| formula | case | method | remark | result |
|---|---|---|---|---|
| a-Al$_{2}$O$_{3}$ (7.2 OH/nm²) | reaction W(CO)6 → W(CO)5* + CO at a full inhibitor layer of aniline (bound by aniline + OH* → C6H6N* + H2O; 4.5 per nm²), 1.11 nm² slab cell, gas phase at 10 Pa | transition-state theory on ωB97M-V//r²SCAN+rVV10 | not checked against measurements; from a constrained structure, not a true saddle; one patch of a glass that a learned potential made; the final products' energy is unknown; the slab has a lower form; with estimated vibrations | common logarithm of the net per-site reaction rate in s⁻¹ at 150 °C, competition from other reactions ignored -81.8; common logarithm of the net per-site reaction rate in s⁻¹ at 250 °C, competition from other reactions ignored -66.2; common logarithm of the net per-site reaction rate in s⁻¹ at 350 °C, competition from other reactions ignored -55.7 |
| Cu2O(100) with 5.6 bridging OH per nm² (a model of copper's native oxide) | reaction Si(nPr)(OMe)3 → Si(nPr)(OMe)2* + OMe* (Si(nPr)(OMe)3 = trimethoxy(propyl)silane), 1.43 nm² cell, gas at 10 Pa | transition-state theory on HSE06-D3(BJ)//r²SCAN+rVV10 | r2SCAN+rVV10 missed its lab check on sticking probabilities; a lower path may exist; a product has no bond to the surface, and might desorb; the product can fall back, so it assumes a further step that takes 1 s; with estimated vibrations | common logarithm of the net per-site reaction rate in s⁻¹ at 150 °C, competition from other reactions ignored -6.6; common logarithm of the net per-site reaction rate in s⁻¹ at 250 °C, competition from other reactions ignored -6.3; common logarithm of the net per-site reaction rate in s⁻¹ at 350 °C, competition from other reactions ignored -7.4; common logarithm of the net per-site reaction rate in s⁻¹ at 450 °C, competition from other reactions ignored -8.8 |
| methyl-functionalized amorphous SiO$_{2}$ (model of SiOCH) with 2.8 Si-CH$_{3}$/nm² and 1.4 OH/nm² | reaction O-H* + MoCp2H2 → O-MoH(C5H5)2* + H2 (MoCp2H2 = bis(cyclopentadienyl)dihydridomolybdenum), 1.45 nm² slab cell, gas phase at 10 Pa | transition-state theory on optB88-vdW//r²SCAN+rVV10 | r2SCAN+rVV10 missed its lab check on sticking probabilities; one patch of a glass that a learned potential made; the slab may have a lower form; with estimated vibrations | common logarithm of the net per-site reaction rate in s⁻¹ at 150 °C, competition from other reactions ignored -9.5; common logarithm of the net per-site reaction rate in s⁻¹ at 250 °C, competition from other reactions ignored -7.9; common logarithm of the net per-site reaction rate in s⁻¹ at 350 °C, competition from other reactions ignored -6.7; common logarithm of the net per-site reaction rate in s⁻¹ at 450 °C, competition from other reactions ignored -5.9 |
| bare Mo(110) surface | reaction HfCl4 → HfCl3* + Cl* at a full inhibitor layer of butanal (bound by butanal → C4H7O* + ½ H2; 5.9 per nm²), 1.54 nm² slab cell, gas phase at 10 Pa | transition-state theory on rev-vdW-DF2//r²SCAN+rVV10 | not checked against measurements; a product has no bond to the surface, and might desorb; from a constrained structure, not a true saddle; includes a rearrangement of the surface; the product can fall back, so it assumes a further step that takes 1 s; the top may be a constrained point on the way into the layer; with estimated vibrations | common logarithm of the net per-site reaction rate in s⁻¹ at 150 °C, competition from other reactions ignored -7.5; common logarithm of the net per-site reaction rate in s⁻¹ at 250 °C, competition from other reactions ignored -6.3; common logarithm of the net per-site reaction rate in s⁻¹ at 350 °C, competition from other reactions ignored -7.0 |
| Ru(0001), with a full layer of H in fcc hollows | reaction aniline → C6H6N* + H* (by C-H scission), 1.01 nm² cell, gas at 10 Pa | transition-state theory on optB88-vdW//r²SCAN+rVV10 | r2SCAN+rVV10 missed its lab check on sticking probabilities; assumes that the H is carried off; with estimated vibrations | common logarithm of the net per-site reaction rate in s⁻¹ at 150 °C, competition from other reactions ignored -17.0; common logarithm of the net per-site reaction rate in s⁻¹ at 250 °C, competition from other reactions ignored -13.8; common logarithm of the net per-site reaction rate in s⁻¹ at 350 °C, competition from other reactions ignored -11.6; common logarithm of the net per-site reaction rate in s⁻¹ at 450 °C, competition from other reactions ignored -9.9 |
| a-HfO$_{2}$ (6.7 OH/nm²) | reaction O-H* + Hf(MeCp)2Me(OMe) → O-Hf(MeCp)2(OMe)* + CH4 (Hf(MeCp)2Me(OMe) = methoxo(methyl)bis(methylcyclopentadienyl)hafnium) at a full inhibitor layer of trimethoxy(propyl)silane (bound by Si(nPr)(OMe)3 + H* → SiC5H13O2* + CH4O; 2.5 per nm²), less one molecule per cell,, 1.19 nm² slab cell, gas phase at 10 Pa | transition-state theory on ωB97M-V//r²SCAN+rVV10 | not checked against measurements; a spectator ligand has slipped on or left its metal; one patch of a glass that a learned potential made; with estimated vibrations | common logarithm of the net per-site reaction rate in s⁻¹ at 150 °C, competition from other reactions ignored -15.8; common logarithm of the net per-site reaction rate in s⁻¹ at 250 °C, competition from other reactions ignored -13.7; common logarithm of the net per-site reaction rate in s⁻¹ at 350 °C, competition from other reactions ignored -12.3 |
| TiN(111), with a full layer of O in the places of the next N, and H on one O in three | reaction O-[C5H13O2Si]* + Hf(NMe2)4 → O-Hf(NMe2)3* + [C5H13O2Si]NMe2 (Hf(NMe2)4 = tetrakis(dimethylamido)hafnium) at a full inhibitor layer of trimethoxy(propyl)silane (bound by Si(nPr)(OMe)3 + H* → SiC5H13O2* + CH4O; 1.8 per nm²), 1.62 nm² cell, gas at 10 Pa | transition-state theory on r²SCAN+rVV10 | not checked against measurements; from a constrained structure, not a true saddle; other bonds change too; the final products' energy is unknown; with estimated vibrations | common logarithm of the net per-site reaction rate in s⁻¹ at 150 °C, competition from other reactions ignored -49.0; common logarithm of the net per-site reaction rate in s⁻¹ at 250 °C, competition from other reactions ignored -40.7; common logarithm of the net per-site reaction rate in s⁻¹ at 350 °C, competition from other reactions ignored -35.0 |
| bare W(110) | reaction [C5H14NSi]* + SiH(NMe2)3 → NMe2* + [C5H14NSi]SiH(NMe2)2* (SiH(NMe2)3 = tris(dimethylamino)silane) at a full inhibitor layer of (dimethylamino)trimethylsilane (bound by SiMe3(NMe2) → SiC5H14N* + ½ H2; 2.0 per nm²), 1.48 nm² cell, gas at 10 Pa | transition-state theory on r²SCAN+rVV10 | not checked against measurements; from a constrained structure, not a true saddle; the final products' energy is unknown; with estimated vibrations | common logarithm of the net per-site reaction rate in s⁻¹ at 150 °C, competition from other reactions ignored -46.7; common logarithm of the net per-site reaction rate in s⁻¹ at 250 °C, competition from other reactions ignored -38.5; common logarithm of the net per-site reaction rate in s⁻¹ at 350 °C, competition from other reactions ignored -33.0 |
| a-Si$_{3}$N$_{4}$ slab terminated by NH$_{2}$ (4.3 nm⁻²) and NH (4.3 nm⁻²) | reaction N-H* + TiCl4 → N-TiCl3* + HCl at a full inhibitor layer of acetylacetone (enol) (bound by Hacac + NH2* → C5H7O2* + NH3; 3.4 per nm²), less one molecule per cell,, 1.16 nm² slab cell, gas phase at 10 Pa | transition-state theory on r²SCAN+rVV10 | not checked against measurements; its edge-sharing tetrahedra may be unusually reactive; one patch of a glass that a learned potential made; the slab has a lower form; with estimated vibrations | common logarithm of the net per-site reaction rate in s⁻¹ at 150 °C, competition from other reactions ignored -11.9; common logarithm of the net per-site reaction rate in s⁻¹ at 250 °C, competition from other reactions ignored -9.8; common logarithm of the net per-site reaction rate in s⁻¹ at 350 °C, competition from other reactions ignored -8.4 |
| a-TiO$_{2}$ (4.1 OH/nm²) | reaction C2H5O* + H2O → EtOH + OH* at a full inhibitor layer of ethanol (bound by EtOH + OH* → C2H5O* + H2O; 4.1 per nm²), 1.46 nm² slab cell, gas phase at 10 Pa | transition-state theory on optB88-vdW//r²SCAN+rVV10 | r2SCAN+rVV10 missed its lab check on layers' densities and losses; one patch of a glass that a learned potential made; the loss may only thin the layer | common logarithm of the net per-site reaction rate in s⁻¹ at 150 °C, competition from other reactions ignored -0.3; common logarithm of the net per-site reaction rate in s⁻¹ at 250 °C, competition from other reactions ignored 0.2; common logarithm of the net per-site reaction rate in s⁻¹ at 350 °C, competition from other reactions ignored 0.3; common logarithm of the net per-site reaction rate in s⁻¹ at 450 °C, competition from other reactions ignored 0.4 |
| bare Co(0001) surface | reaction [C2H5O]* + MoO2Cl2 → Cl* + [C2H5O]MoO2Cl at a full inhibitor layer of ethanol (bound by EtOH → C2H5O* + ½ H2; 5.4 per nm²), 1.47 nm² slab cell, gas phase at 10 Pa | transition-state theory on optB88-vdW//r²SCAN+rVV10 | not checked against measurements; from a constrained structure, not a true saddle; the adsorbed precursor is ionized, so this holds only at about one per cell; the separated products may be too high; the top may be a constrained point on the way into the layer; with estimated vibrations | common logarithm of the net per-site reaction rate in s⁻¹ at 250 °C, competition from other reactions ignored 1.8; common logarithm of the net per-site reaction rate in s⁻¹ at 400 °C, competition from other reactions ignored 1.4; common logarithm of the net per-site reaction rate in s⁻¹ at 550 °C, competition from other reactions ignored 1.3 |
| bare Cu(111) | reaction HfCp(NMe2)3 → Hf(C5H5)(NMe2)2* + NMe2* (HfCp(NMe2)3 = (cyclopentadienyl)tris(dimethylamido)hafnium) at a full inhibitor layer of 3-hexyne (bound by hexyne → C6H9* + ½ H2; 2.7 per nm²), less one molecule per cell,, 1.48 nm² cell, gas at 10 Pa | transition-state theory on r²SCAN+rVV10 | not checked against measurements; an unconfirmed saddle; the inhibitors move aside, over an unknown barrier; the product can fall back, so it assumes a further step that takes 1 s; with estimated vibrations | common logarithm of the net per-site reaction rate in s⁻¹ at 150 °C, competition from other reactions ignored -23.2; common logarithm of the net per-site reaction rate in s⁻¹ at 250 °C, competition from other reactions ignored -22.0; common logarithm of the net per-site reaction rate in s⁻¹ at 350 °C, competition from other reactions ignored -21.2 |
| bare NiAl(110) | reaction MoCl5 → MoCl4* + Cl*, 0.92 nm² cell, gas at 10 Pa | transition-state theory on optB88-vdW//r²SCAN+rVV10 | r2SCAN+rVV10 missed its lab check on sticking probabilities; a higher saddle may lie on the way; an upper limit; no saddle was found | common logarithm of the net per-site reaction rate in s⁻¹ at 150 °C, competition from other reactions ignored 4.2; common logarithm of the net per-site reaction rate in s⁻¹ at 250 °C, competition from other reactions ignored 4.1; common logarithm of the net per-site reaction rate in s⁻¹ at 350 °C, competition from other reactions ignored 4.1; common logarithm of the net per-site reaction rate in s⁻¹ at 450 °C, competition from other reactions ignored 4.1 |
| hydroxylated monoclinic ZrO$_{2}$($\bar{1}$11) facet bearing 4.5 bridging OH groups per square nanometer | reaction O-[C4H12NSi]* + Hf(NMe2)4 → O-Hf(NMe2)3* + [C4H12NSi]NMe2* (Hf(NMe2)4 = tetrakis(dimethylamido)hafnium) at a full inhibitor layer of bis(dimethylamino)dimethylsilane (bound by SiMe2(NMe2)2 + H* → SiC4H12N* + C2H7N; 2.3 per nm²), less one molecule per cell,, 1.33 nm² slab cell, gas phase at 10 Pa | transition-state theory on rev-vdW-DF2//r²SCAN+rVV10 | not checked against measurements; an unconfirmed saddle; the product can fall back, so it assumes a further step that takes 1 s; with estimated vibrations | common logarithm of the net per-site reaction rate in s⁻¹ at 150 °C, competition from other reactions ignored -34.0; common logarithm of the net per-site reaction rate in s⁻¹ at 250 °C, competition from other reactions ignored -29.1; common logarithm of the net per-site reaction rate in s⁻¹ at 350 °C, competition from other reactions ignored -27.0 |
| Si(100)-(2×1), with one Cl on each dimer atom | reaction MoO2Cl2 → MoOCl* + O* + Cl* (in which further bonds part too, opening one of the surface's Si-Si bonds, with one of its O inserted into a bond of the surface), 1.18 nm² cell, gas at 10 Pa | transition-state theory on r²SCAN+rVV10 | this method missed its lab check on sticking probabilities; a lower path may exist; a structure isn't fully relaxed; its electronic state is in doubt; other bonds change too; the product can fall back, so it assumes a further step that takes 1 s; the saddle may be that of another motion; with estimated vibrations | common logarithm of the net per-site reaction rate in s⁻¹ at 150 °C, competition from other reactions ignored -25.7; common logarithm of the net per-site reaction rate in s⁻¹ at 250 °C, competition from other reactions ignored -23.5; common logarithm of the net per-site reaction rate in s⁻¹ at 350 °C, competition from other reactions ignored -22.0; common logarithm of the net per-site reaction rate in s⁻¹ at 450 °C, competition from other reactions ignored -20.8 |
| amorphous MoO3 with 4.1 OH per nm² (a model of molybdenum's native oxide), carrying the product of O-H* + MoO2Cl2 → O-MoO2Cl* + HCl | reaction MoO2Cl* + H2 → (MoO2Cl·H2)* (with its H-H bond parted), 1.46 nm² slab cell, gas phase at 10 Pa | transition-state theory on r²SCAN+rVV10 | not checked against measurements; a structure isn't fully relaxed; one patch of a glass that a learned potential made; the path was followed in a higher electronic state; the precursor's own reaction is doubtful; with estimated vibrations | common logarithm of the net per-site reaction rate in s⁻¹ at 150 °C, competition from other reactions ignored -17.3; common logarithm of the net per-site reaction rate in s⁻¹ at 250 °C, competition from other reactions ignored -13.5; common logarithm of the net per-site reaction rate in s⁻¹ at 350 °C, competition from other reactions ignored -10.9; common logarithm of the net per-site reaction rate in s⁻¹ at 450 °C, competition from other reactions ignored -9.1 |
| a-Ta$_{2}$O$_{5}$ (4.7 OH/nm²) | reaction O-H* + MoO2Cl2 → O-MoOCl2(OH)* at a full inhibitor layer of ethanol (bound by EtOH + OH* → C2H5O* + H2O; 4.7 per nm²), less one molecule per cell,, 1.27 nm² slab cell, gas phase at 10 Pa | transition-state theory on optB88-vdW//r²SCAN+rVV10 | not checked against measurements; one patch of a glass that a learned potential made; the product can fall back, so it assumes a further step that takes 1 s; the slab has a lower form; with estimated vibrations | common logarithm of the net per-site reaction rate in s⁻¹ at 250 °C, competition from other reactions ignored -7.6; common logarithm of the net per-site reaction rate in s⁻¹ at 400 °C, competition from other reactions ignored -9.0; common logarithm of the net per-site reaction rate in s⁻¹ at 550 °C, competition from other reactions ignored -9.8 |